Ca2YSbO6 (space group R3, No. 146) by r2SCAN meta-GGA → cell volume per atom 13.5 Å^3/atom